Simulation summary

crystal	space group	case	theory	result
Hg5ZnS2Te4	P3m1	+1% uniaxial strain along [1-100]	r²SCAN	volume 31.2 A^3/atom
barium gallium selenide BaGa₂Se₄	Cccm, no. 66	-	SCAN	hole conductivity effective mass (directional harmonic mean) 0.706 m₀